First-principles data

## CrO6Sc3 (No. 148)
GGA-PBEsol results
remark: the highest of several in any direction
LO(Γ) frequency: 709 1/cm

## zircon lutetium orthovanadate
BLYP results
remark: the highest of several in any direction
LO(Γ) frequency: 911 1/cm

## ZrSnS3 (Pnma)
DFT-LDA results
remark: the highest of several in any direction
LO(Γ) frequency: 338 1/cm

## 2H-WSe2 (P63/mmc)
PBE+D3 results
remark: the highest of several in any direction
LO(Γ) frequency: 304 1/cm

## barium manganite (No. 186)
r2SCAN+D3 results
remark: the highest of several in any direction; with HSE06's ε∞
LO(Γ) frequency: 699 1/cm

## B1 niobium carbide
DFT-LDA results
remark: the same as its TO mode, since it is a metal in this method
LO(Γ) frequency: 551 1/cm

## rock-salt TiN (Fm-3m)
r2SCAN-L results
remark: the same as its TO mode, since it is a metal in this method
LO(Γ) frequency: 518 1/cm

## calcite-type FeBO3 (R-3c)
r2SCAN+rVV10 results
remark: the highest of several in any direction; with HSE06's ε∞
LO(Γ) frequency: 1392 1/cm

## Cu2CoSnS4 (I-42m)
PBE+U results
remark: the highest of several in any direction
LO(Γ) frequency: 327 1/cm

## α-chromia
B3LYP results
remark: the highest of several in any direction
LO(Γ) frequency: 729 1/cm

## corundum-type Mg4Ta2O9 (P-3c1)
B3LYP results
remark: the highest of several in any direction
LO(Γ) frequency: 805 1/cm

## wolframite-type magnesium tungstate
r2SCAN0 results
remark: the highest of several in any direction
LO(Γ) frequency: 968 1/cm

## Ba2CuTeO6 (C2/m)
PBE+D3 results
remark: the highest of several in any direction
LO(Γ) frequency: 644 1/cm

## perovskite potassium copper fluoride (No. 140)
RPBE results
remark: the highest of several in any direction
LO(Γ) frequency: 490 1/cm

## double perovskite barium magnesium tungstate (No. 225)
B3LYP results
remark: the highest of several
LO(Γ) frequency: 689 1/cm

## Cs2HfF6 (P-3m1)
r2SCANh results
remark: the highest of several in any direction
LO(Γ) frequency: 537 1/cm